DFT results

With DFT-r2SCAN, we obtain for B5As3Sb2(1 0 0) surface (#5) (15.7 Å thick) a mean distance to the nearest neighbour of 2.040 Å, a distance between the film's outermost nuclei of 15.20 Å and a shortest distance between two atoms of 1.595 Å.